We ran PBEsol on HSE06 geometries on the C-Ti pair (CO–TiHf) in monoclinic hafnium oxide (charge +1, spin 1/2, on the O site with 3 Hf at a mean 2.08 Å, about C1 symmetry, nucleus: Hf with 6 O at 2.03 to 2.24 Å and 1 C at 2.68 Å, 2.68 Å from the atom with the most spin) (remark: hardly checked against measurements for such a metal; this charge is never the stable one; the isotropic part lacks core polarization) and found that its isotropic hyperfine coupling constant of ¹⁷⁷Hf is 9.90 MHz and its dipolar ¹⁷⁷Hf hyperfine coupling constant T (A∥ = a_iso + 2T) is 1.51 MHz.